GaN in #186, Ga-site Mn at an a-type TED, Burgers vector 1/3⟨11-20⟩, line along [0001], glide plane (1-100), core structure: 5/7 ring, one defect per 10.4 Å of line; r²SCAN; distance from Mn to its nearest atom (at the core, charge +1) 1.85 Å; Löwdin charge of Mn (at the core, charge +1) 1.15 e; Hirshfeld moment of Mn (at the core, charge +1) 2.84 μB; distance of its best site from the core's centre (charge +1) 1.3 Å; excess Voronoi volume of its best site in the clean core (charge +1) 12.8 %